Computed values

Task: estimate the r²SCAN result for a (001)-oriented V<sub>8</sub>N surface in C2/m.
Answer: work function 4.46 eV

Task: estimate the r²SCAN result for the (11-28) surface of SmNiP in P63/mmc (no spin).
Answer: work function 3.38 eV